## Sc₄SnN₂S in P-6m2, #187
DFT (r2SCAN) results
imaginary part of the interband dielectric function at 0.5 eV: 15
imaginary part of the interband dielectric function at 0.75 eV: 20
imaginary part of the interband dielectric function at 1 eV: 19
imaginary part of the interband dielectric function at 1.25 eV: 34
imaginary part of the interband dielectric function at 1.5 eV: 16
imaginary part of the interband dielectric function at 2 eV: 11

## La₃Cu₄Ga₂ in C2/m, #12
DFT (r2SCAN) results
bare plasma frequency ω_pl: 3.26 eV
root mean square (RMS) electron velocity on the Fermi surface: 3.34 ×10⁵ m/s
electrical resistivity times electron MFP: 16.8 ×10⁻¹⁶ Ω m²
minimum plasma energy ħω_p: 2.84 eV
maximum Drude plasma frequency: 3.59 eV
best-axis ρλ: 15.1 ×10⁻¹⁶ Ω m²

## CaY₃Au₄ in R-3m, #166
DFT (r2SCAN) results
reflectance at 450 nm: 28 %
reflectance at 550 nm: 38 %
reflectance at 633 nm: 58 %
reflectance at 650 nm: 62 %

## GdScH₂Cl₄ in P-6m2, #187
r²SCAN+rVV10 results
nearest-neighbour Gd–H distance: 2.10 Å
nearest-neighbour Sc–H distance: 2.10 Å
nearest-neighbour Sc–Cl distance: 2.67 Å
nearest-neighbour Gd–Cl distance: 2.77 Å

## Ti₃Te₅ in P-1, #2
r²SCAN+rVV10 results
nearest-neighbour Ti–Te distance: 2.72 Å

## CrSO4·5H2O in P-1
r²SCAN+U+rVV10 results
E_VBM − E_VBM(opposite spin): 3.25 eV
conduction band edge splitting ΔE_c between spin channels: 0.33 eV

## Mg₅Si₃ in P4/ncc, #130
DFT (r2SCAN) results
ΔH_f: -0.06 eV per atom

## LaPtGa₂ in Cmcm, #63
DFT (r2SCAN) results
atomic volume: 20.9 Å³ per atom